First-principles data

Compound; Space group; System; Method; Result
ScOF (scandium oxyfluoride); No. 70; -; r2SCAN; "shear modulus 75 GPa; Young's modulus 195 GPa"
ZnMg3O4; No. 221; -; HSE06; calculated least direct gap 5.29 eV
C11H9O10; No. 146; -; DD-r²SCANH; excess of the least direct gap over the band gap by DD-r2SCANH 0.00 eV
CaPb(BO3)2; R-3; -; HSE06+D3; formation energy -2.27 eV/atom
AuLaAs2; No. 62; -; r²SCAN+rVV10; formation energy -0.94 eV/atom
Mo3BaB3; No. 223; -; PBEsol, harmonic; "lowest optical phonon at Γ (negative if imaginary) by PBEsol -101 cm⁻¹; highest phonon at Γ without the LO shift by PBEsol 689 cm⁻¹; lowest phonon among the waves that double the cell (negative if imaginary) by PBEsol -19 cm⁻¹; most imaginary phonon (negative, or 0 if there is none) by PBEsol -101 cm⁻¹; top of the phonon spectrum by PBEsol 697 cm⁻¹"
TiNb5B6S6; P31m; compare: mixture; RPBE against the same mixture; energy in RPBE above the mixture of its competing phases 15 meV per atom
Cs2Ba2Mg3C6O18; No. 148; -; HSE06+D3; "calculated least direct gap 5.52 eV; density 3.95 g/cm³; energy above competing phases 21 meV/atom"